Simulation summary

Calculations on V₃NbSc₄Si₄ (space group I4̄2m, #121) with r2SCAN yield a volume of 17.1 Å³/atom.
Calculations on CdBeSi₂P₄ (space group I4̄, #82) with PET-MAD-S 1.6 (machine-learned potential) yield an elastic constant C44 of 64.00 GPa, a Poisson's ratio (Hill average) of 0.254, a longitudinal speed of sound in a polycrystal of 6.790 km/s, a transverse speed of sound in a polycrystal of 3.897 km/s and an elastic Debye temperature of 483.1 K.
With PBEsol+DMFT, we obtain for NiAsSe (space group Pmn2₁, #31) a largest lasting moment of a d shell in the paramagnet of 0.117 μB, a largest instantaneous moment of a d shell of 1.048 μB and a mass enhancement of the quasiparticles of 1.234.
With HSE06+BSE, we obtain for MgBa₂S₂Br₂ (space group I4/mmm, #139) a binding energy of the lowest direct exciton of 0.504 eV and a refractive index at 589 nm with excitons of 2.181.
With mBJ, we obtain for BAl2As2Sb (space group Pm) a hole mass (harmonic mean over directions) of 0.273 m_e.
Calculations on AgScBa₂O₄ (space group P4/mmm, #123) with HSE06 yield a volume of 17.9 Å³/atom.
With PBEsol, we obtain for RhNiBaP₂ (space group I4̄m2, #119) a volume of 18.5 Å³/atom.
With SevenNet-l3i5 (machine-learned potential), we obtain for HfZnO₃ (space group R3c, #161) (remark: without LO-TO splitting) a top optical phonon of 727 cm-1.
Calculations on La4S2TeSeH4 (space group C2/m) with mBEEF yield a mean electron mass of 0.52 m_e.
Calculations on MnCo2Sn (space group Fm-3m) (-1.5% biaxial strain in the (001) plane) with r2SCAN yield a density of states within about 0.2 eV of the Fermi level of 0.407 states/eV per atom, a mean Fermi velocity of 5.048 10⁵ m/s, a spin polarisation near the Fermi level of 25.37 %, a largest spin moment on one atom of 3.438 μB, an energy relative to the unstrained cell of 4.458 meV/atom and a mean in-plane stress, positive in tension of -3.628 GPa. Measurements on unstrained MnCo2Sn (L2_1, Fm-3m) find an ordered moment of 4 μB (for Mn).
With PET-OMat-S (machine-learned potential), we obtain for Bi₂TiZr₃Sb₂ (space group P3m1, #156) an elastic constant C44 of 71.63 GPa, a Poisson's ratio (Hill average) of 0.312, a longitudinal speed of sound in a polycrystal of 3.971 km/s, a transverse speed of sound in a polycrystal of 2.077 km/s and an elastic Debye temperature of 235.7 K.
With r2SCAN+SOC, we obtain for ZnRh₄Ge₂ (space group P4/mmm, #123) a density of states within about 0.2 eV of the Fermi level of 0.313 states/eV per atom.